Simulation summary

HSE gives PbSnWO₆ [#163] a theoretical energy gap of 2.48 eV.
HSE predicts that K₂Ga₂Se₃ [#12] has a theoretical energy gap of 2.12 eV.